At the ωB97M-V//r2SCAN+rVV10 level, the reaction GeH4(g) + H* → GeH3* + H2(g) (exchange with a surface group; the molecule's Ge atom gives one of its own H atoms to the leaving group, and takes the surface's) at a surface Si atom on H/Si(111) (surface cell area 1.15 nm²) (remark: not checked against measurements) shows an adsorption energy before reaction (negative if bound) of -0.17 eV, a reaction energy (from the separated reactants to the separated products) of -0.29 eV, a reaction energy (from the separated reactants to the adsorbed products, before desorption) of -0.33 eV and a desorption energy of the gaseous product of 0.04 eV.